First-principles data

We ran r2SCAN on the (11-20) surface of (NH4)3KSn4F12 (R3) and found that its specific surface energy is 0.11 J m⁻². When orthorhombic ScMgCu2Sr2Ba2O5TeSeF (Pmma, no. 51) is calculated with HSE06+D3, the theoretical band-gap energy is 2.82 eV.